First-principles data

- triclinic Li$_2$Sc$_3$Cr$_3$O$_6$(CO$_3$)$_4$ in P-1, #2: r2SCAN meta-GGA (remark: the magnetic order is undecided) largest atomic magnetic moment 2.32 μ_B, spontaneous magnetization 0.00 T, energy by which FM order is favored over the best competing order -140 meV per magnetic atom